First-principles data

We ran r²SCAN+D3(BJ) on ordered Ta0.5Nb0.5MoS4 [Pm, #6] (-1.2% uniaxial strain parallel to [010]) and found that its lattice parameter a is 5.675 Å, its b-axis lattice constant is 3.220 Å, its c lattice constant is 12.22 Å, its mass density is 5.441 g/cm3, its average distance from each atom to its closest neighbor is 2.417 Å and its minimum distance from Ta to its nearest neighbors is 2.430 Å.
When MoNbN2 [P-6, #174] (-0.5% uniaxial strain parallel to [11-20]) is calculated with DFT (PBEsol), the lattice parameter a is 5.132 Å, the c lattice constant is 5.744 Å, the mass density is 8.279 g/cm3, the average distance from each atom to its closest neighbor is 2.039 Å, the minimum distance from Nb to its nearest neighbors is 2.010 Å and the maximum first-shell Nb–neighbour separation r_max is 2.150 Å.
We ran PBE+D3(BJ) on VMoS2Se2 [P3m1, #156] (+3% (0001) biaxial strain) and found that its lattice parameter a is 3.311 Å, its c lattice constant is 11.98 Å, its mass density is 5.389 g/cm3, its average distance from each atom to its closest neighbor is 2.439 Å, its minimum distance from S to its nearest neighbors is 2.366 Å and its maximum first-shell S–neighbour separation r_max is 2.424 Å.
We ran DFT (PBE) on ordered In0.5GaAl0.5O3 [Cm, #8] (under 6 GPa pressure) and found that its lattice parameter a is 11.10 Å, its b-axis lattice constant is 3.056 Å, its c lattice constant is 6.540 Å, its mass density is 5.875 g/cm3, its average distance from each atom to its closest neighbor is 1.903 Å and its minimum distance from O to its nearest neighbors is 1.805 Å.